When the F_O defect in amorphous InGaZnO4 with a low mass density of 5.53 g cm⁻³ (O site, original bond lengths 1.87 Å (Ga) and 2.11, 2.24, 2.42 Å (In)) is calculated with HSE06 (remark: a learned potential made the glass; not checked against measurements; one site in one model; includes a lasting rearrangement of the glass), the Fermi level, counted upwards from the conduction band minimum, at which the ion takes two electrons and parts into a neutral O vacancy and a distant ion (charge +1) is 0.50 eV.